DFT results

Compound	Symmetry	Method	Remark	Formation energy referenced to the R$\bar{3}$m phases of Y$_8$C$_3$N and Lu$_8$C$_3$N [meV atom⁻¹]
Y4Lu4C3N	C2/m	r2SCAN+SOC	doubtful: it includes the strain energy of another functional's geometry	2.811
Y$_7$LuC$_3$N	R3m, No. 160	HSE12s	doubtful: it includes the strain energy of another functional's geometry	-1.216